DFT results

| Compound | Symmetry | Case | Functional | Result | experimental value |
|---|---|---|---|---|---|
| Al2CO | P-4m2 | -2% biaxial strain in the (001) plane | PET-OMAD-S (machine-learned potential) | volume 11.0 Å³/atom | - |
| BaPtS₆ | No. 2 | - | GGA-PBEsol | bulk modulus 22 GPa | - |
| B8 magnesium telluride | - | -1.5% biaxial strain parallel to (112̄0) | GGA-PBEsol | static permittivity 18.2 | unstrained MgTe (β, wurtzite, P63mc): static permittivity = 6.1 |
| VSnS2Se2 | P-3m1 | - | r2SCAN+rVV10 | net moment 0.18 μB/atom | - |